DFT results

Formula; Symmetry; Case; Theory; Remark; Density of states within about 0.4 eV of the Fermi level [states/eV per atom]
La2Pt5Zn5; Pmmm; Co substituting for Pt (next to 6 Zn), 1 in 10; DFT-HSE06; -; 0.379
Sr3La3ScSe8; R-3m; neutral Sr vacancy, 30-atom cell; DFT-r2SCAN; -; 0.299
Zn₄ScCa; F4̄3m; Al_Zn, 1 in 16; r²SCAN-L; -; 0.539
Zn2Al7; P-31m; Cd substituting for Zn, 1 in 6; rev-vdW-DF2; doubtful; 0.336
SnW₃S₄Se₄; Pm; -; rev-vdW-DF2; -; 0.225
Ni₂TiNa₂S₄; P1̄; -; DFT-HSE06; doubtful: the run may have ended in a false, metastable or unconverged electronic or spin state; 0.316
GaMg₂Ba₂; P1̄; -; r²SCAN-L; -; 0.688
A15 SnTa₃; -; Ag_Ta, 1 in 24; DFT-r2SCAN; -; 0.753